Computed values

crystal	system	theory	remark	E_a relative to separately adsorbed reactants [eV]
Langmuir–Hinshelwood step MoO2I2* + Si(CH3)3* → MoO2I* + SiI(CH3)3* on Mo(110)	-	rev-vdW-DF2	this method missed its lab check	2.32
step in which adsorbed CCHCHCHCHO and adsorbed O react to give adsorbed CCHCHCHCO and adsorbed OH on Ni(111)	-	optB88-vdW//rev-vdW-DF2	the same calculation in rev-vdW-DF2 missed its lab check	1.53
step in which adsorbed CH2CH2OH and adsorbed O react to give adsorbed CHCH2OH and adsorbed OH on Ru(0001)	-	r²SCAN+rVV10//rev-vdW-DF2	the same calculation in rev-vdW-DF2 missed its lab check	1.50
reaction Rh(CH2CHCHCH2)(Cp)* + O* → Rh(CH2CHCCH2)(Cp)* + OH* on Rh(211)	-	rev-vdW-DF2	this method missed its lab check	1.23
formation of Hhfac* and NH2* from hfac* and NH3* on Ir(111)	Hhfac: hexafluoroacetylacetone (enol), hfac: hexafluoroacetylacetonate	rev-vdW-DF2	this method missed its lab check; a lower minimum lies just before the saddle	0.77